CoCN2 in P6_3/mmc, neutral carbon vacancy (V_C), periodic cell with 32 atoms | DFT (PBEsol) | density of states within about 0.4 eV of the Fermi level 0.379 states/eV per atom
MgZr2Al in P4/mmm, neutral interstitial argon (Ar_i), periodic cell with 36 atoms | TM | density of states within about 0.4 eV of the Fermi level 0.749 states/eV per atom
K3Ta2PbO9 in P-3m1 | vdW-DF-cx | density of states within about 0.4 eV of the Fermi level 0.437 states/eV per atom
Mg3Zr in P4/mmm, neutral zirconium vacancy (V_Zr), periodic cell with 48 atoms | HSE06 hybrid DFT | density of states within about 0.4 eV of the Fermi level 0.529 states/eV per atom
Na2NiH4 in I4/mmm, zinc substitutional on nickel (Zn_Ni), 1 in every 9 substituted | r2SCAN meta-GGA | density of states within about 0.4 eV of the Fermi level 0.145 states/eV per atom
Mg4AuCu2Al in C2/m | HSE06 hybrid DFT | density of states within about 0.4 eV of the Fermi level 0.251 states/eV per atom
Mo2CSi in P-6m2, vanadium substitutional on molybdenum, 1 in every 18 substituted | HSEsol | density of states within about 0.4 eV of the Fermi level 0.372 states/eV per atom
Rh3CoRu4 in P2/m | DFT (PBEsol) | density of states within about 0.4 eV of the Fermi level 1.182 states/eV per atom | spin polarisation near the Fermi level -0.04 % | largest spin moment on one atom 0.614 μB | energy of mixing from Rh3Co5 and Rh3Ru5 in the P2/m structure 27.97 meV/atom
BaAuIn2Ge in I4mm | r²SCAN+D3(BJ)-ATM+SOC | density of states within about 0.4 eV of the Fermi level 0.332 states/eV per atom
Ni8AgCu3Sn4 in P4/mmm, As substituting for Sn (next to 4 Ag, 2 Cu and 8 Ni), 1 in 8 | optB86b-vdW | density of states within about 0.4 eV of the Fermi level 0.567 states/eV per atom
LaIrGe2Si in I4mm | HSE06 hybrid DFT | density of states within about 0.4 eV of the Fermi level 0.256 states/eV per atom
Sr2CaZn3Sn4 in P-4m2, neutral zinc on the tin site (Zn_Sn) (site 2 of 3), periodic cell with 30 atoms | HSE06 hybrid DFT | density of states within about 0.4 eV of the Fermi level 0.252 states/eV per atom
WMoRu3Co3 in P-6m2 | AM05 | density of states within about 0.4 eV of the Fermi level 0.972 states/eV per atom
HfPt5Al in P4/mmm | HSE06 hybrid DFT | density of states within about 0.4 eV of the Fermi level 0.241 states/eV per atom
Au13Cu2 in P-1 | SG4 | density of states within about 0.4 eV of the Fermi level 0.301 states/eV per atom
Mo2NiAl9 in P1, neutral aluminum vacancy (V_Al) (site 1 of 5), periodic cell with 36 atoms | HSE06 hybrid DFT | density of states within about 0.4 eV of the Fermi level 0.348 states/eV per atom
BaNiGe in Pnma | vdW-DF2 | density of states within about 0.4 eV of the Fermi level 0.684 states/eV per atom
YRh7 in Fm-3m, palladium substitutional on rhodium (Pd_Rh) (next to 12 Rh), 1 in every 28 substituted | optB88-vdW | density of states within about 0.4 eV of the Fermi level 1.072 states/eV per atom
Ti3GeN in Cmcm, neutral native nitrogen interstitial (N_i), periodic cell with 30 atoms | optPBE-vdW | density of states within about 0.4 eV of the Fermi level 0.556 states/eV per atom
Zr8CO3 in C2/m | DFT (PBEsol) | density of states within about 0.4 eV of the Fermi level 0.687 states/eV per atom
Nb2Mo6C3N5 in P3m1, W substituting for Mo (site 2 of 6), 5.56% W | DFT (PBEsol) | density of states within about 0.4 eV of the Fermi level 0.333 states/eV per atom
ordered NbWS2.5Te1.5 in Cm | rVV10 | density of states within about 0.4 eV of the Fermi level 0.511 states/eV per atom
Pd5SnP in P4/mmm | LDA (VWN) | density of states within about 0.4 eV of the Fermi level 0.416 states/eV per atom
NiCuGa4 in Fmmm, gold substitutional on nickel (Au_Ni), 1 in every 4 substituted | r2SCAN meta-GGA | density of states within about 0.4 eV of the Fermi level 0.389 states/eV per atom